Simulation summary

Task: estimate the r²SCAN+rVV10 result for In<sub>2</sub>BiSb (space group I-42d, #122).
Answer: energy of the α-NaFeO<sub>2</sub>-type polymorph relative to this structure 95 meV per atom

Task: estimate the DFT-r2SCAN result for BeGeAs<sub>2</sub> (space group I-42d, #122).
Answer: energy of the α-NaFeO<sub>2</sub>-type polymorph relative to this structure 476 meV per atom

Q: What does DFT-r2SCAN give for ZnBeO<sub>2</sub> (space group I-42d, #122)?
A: The energy of the α-NaFeO<sub>2</sub>-type polymorph relative to this structure is 406 meV per atom.

Q: What does r²SCAN+rVV10 give for chalcopyrite CdSnAs<sub>2</sub>?
A: The energy of the α-NaFeO<sub>2</sub>-type polymorph relative to this structure is 133 meV per atom.